Calculated properties

YScAl2N4 (space group Fmmm, No. 69)
functional: PBEsol
effective mass of electrons: 0.37 m0

Co2SnSi (space group Imm2, No. 44), (100) in-plane biaxial strain of -1%
functional: PBE
longest Sn–X distance (X = first-shell neighbor): 2.678 Å
perpendicular strain ε⊥ along the (100) normal: 0.725 %

lithium metatitanate (space group C2/c, No. 15), (001) in-plane biaxial strain of -0.8%
functional: PBE
effective mass of electrons: 1.01 m0

mercuric sulfide (space group P3121, No. 152)
functional: PBEsol
remark: doubtful
electronic density of states near the Fermi level (within about 0.4 eV): 0.309 states/eV per atom

SnPt2S2Te3Se, sheet, +2.4% uniaxial strain along a shortest lattice vector, other dimensions held
functional: PBE0@PBE
remark: doubtful
IP: 6.11 eV

MoRe (space group Cmm2, No. 35), at a pressure of 6 GPa
functional: PBE
mean atomic volume: 15.1 Å³ per atom

HfZrGe2Si2 (space group C2, No. 5), in the HfTiGe2Si2 lattice
functional: PBE
electronic density of states near the Fermi level (within about 0.2 eV): 0.305 states/eV per atom

Fe2CoNi (space group Pmmm, No. 47), (001) in-plane biaxial strain of -2%
functional: LDA
longest Fe–X distance (X = first-shell neighbor): 2.510 Å
perpendicular strain ε⊥ along the (001) normal: 1.278 %